DFT results

Calculations on an O atom (bonded to 2 In, 1 Ga and 2 Zn; 3.01 Å from the defect) at an O vacancy (charge 0; the missing O was bonded to 1 In, 1 Ga and 2 Zn; nearest metals In at 1.7 Å, Zn at 1.9 Å, Zn at 2.1 Å, Ga at 2.6 Å and In at 3.3 Å) in amorphous form of InGaZnO4 with HSE06 on r2SCAN geometries (remark: such values missed their lab check; a learned potential made the glass) yield a ¹⁷O quadrupolar coupling constant C_Q of 1.40 MHz.